r²SCAN predicts that a substitutional fluorine impurity (F_O) in low-density (4.75 g cm⁻³) amorphous InGaZnO₄ (O site with Zn–O = 2.06 Å and In–O = 2.07, 2.09 Å before defect formation) (remark: a learned potential made the glass; not checked against measurements; one site in one model) has a transition level below conduction band (+1/-1) of -0.16 eV.

PBEsol ΔSCF on r²SCAN+rVV10 geometries gives an I atom (bonded to Ti) of intact adsorbed TiI4 on O-precovered Ru(0001) (0.25 ML, hcp sites, 2×2) (θ = 0.99 nm⁻²) (remark: not checked against measurements; partly dissociated, with a bond stretched by over 18%; at best metastable, as a reacted form is lower; a bond of the surface opens) a core-level I 3d5/2 binding-energy shift (relative to I bonded to Ti in gaseous titanium tetraiodide, after adding the adsorbate-free surface's work function) of -2.01 eV.